Crystal, Case, Functional, Remark, Result
reaction TiCpCl3* → Ti(cyclo[CCHCHCHCH])Cl3* + H* on Al-terminated Al3Ti(110) precovered with 2.9 CH3CH(CH2)CH3 per nm², surface cell area 1.4 nm², rev-vdW-DF2, "this method missed its lab check on clean surfaces' barriers; the layer rearranges into a higher form than its reference, and a lower one may exist; the search may have missed a lower arrangement of the layer; any barrier to entering the layer is left out", ETS relative to the gas-phase reactant 0.24 eV
S diffusion along the Σ9 (221)[1-10] symmetric tilt grain boundary in fcc Rh, -, RPBE, the same calculation in r2SCAN missed its lab check, "E(substitutional S) − E(most stable S state there) 0.29 eV; relative energy of the substitutional S–vacancy pair on Rh sites, referenced to the most stable S state there 1.01 eV; energy of interstitial or interstitialcy S above the most favourable S configuration there 0.00 eV"
4H-carborundum, "Sc–P complex (Sc_Si–P_Si), 4H polytype, charge 0, on the Si site with 4 C at 1.88 to 1.89 Å, atom: Sc with 4 C at 2.10 to 2.14 Å, part of the defect", PBEsol ΔSCF on r2SCAN geometries, "such values missed their lab check, which had only other elements", Sc 2p XPS chemical shift vs. Sc on the Si site (q = -1) 0.47 eV
C-type yttrium sesquioxide, "Hf–Hf complex (Hf_Y–Hf_Y), charge -1, spin 1/2, on the Y site with 6 O at a mean 2.28 Å and the Y site with 6 O at a mean 2.28 Å, about C1 symmetry, nucleus: Y with 6 O at 2.27 to 2.39 Å, with the most spin", r2SCAN on HSE06 geometries, -, atomic spin population (Voronoi partitioning) 0.168 electrons